When layered hexagonal (held flat) GaN with Gd on 8.33% of the cation sites (stress-free, one quasi-random Ga44Gd4N48 cell) is calculated with DFT (PBEsol) (remark: not checked against measurements), the a is 3.374 Å and the unit-cell dimension along the c axis is 4.727 Å. When the reaction RhH(PF3)4(g) + 1/2 Si2H6(g) → RhSi(s) + 4 PF3(g) + 2 H2(g) is calculated with ωB97M(2) with measured sublimation enthalpies and rev-vdW-DF2's formation energy of the solid (remark: the same calculation in ωB97M-V missed its lab check), the ΔH(298 K) of reaction is 0.23 eV. We ran DD-PBE0 on O_i defect in amorphous In-Ga-Zn oxide, cation ratio In:Ga:Zn = 2:3:1 (local structure when q = 0: peroxide unit, O–Ga/O–In = 1.89/2.37 Å for one O and 1.94/2.20 Å for the other) (remark: a learned potential made the glass; not checked against measurements, and a related check on crystals missed; a single hole may be bound too weakly; one site in one model) and found that its E_CBM - E(-/0) is 0.88 eV, its E_CBM - E(2-/-) is 1.68 eV, its E(-/0) - E_VBM is 2.67 eV and its E(2-/-) - E_VBM is 1.86 eV. When the (F(O)–V(O)) defect complex in alpha-Al₂O₃ (lowest-energy configuration for each charge state) is calculated with HSE06 hybrid DFT (remark: not checked against measurements), the charge-state +1 relaxation volume, Fermi level pinned to the valence band edge is 0.6 Å3, the relaxation volume for q = +1, E_F at the CBM is 8.8 Å3, the biaxial strain coefficient of the formation energy ((001) plane, tensile strain positive) in charge state +1, Fermi energy at the valence-band maximum is 68 meV/%, the minimum ∂E_form/∂ε over orientations, uniaxial tension along [100] with lateral relaxation, charge state +1, Fermi level at E_v is 8 meV/% and the maximum strain derivative of the defect formation energy over orientations, uniaxial tension along [100], charge state +1, Fermi level at the VBM is 49 meV/%.